an extra Al atom in amorphous MgAl2O4, charge 0, mean over cells
functional: DD-PBE0 on r2SCAN geometries
remark: not checked against measurements; a learned potential made the glass; a lower path may be missing
Em (10 Å, from lowest-energy site): 1.97 eV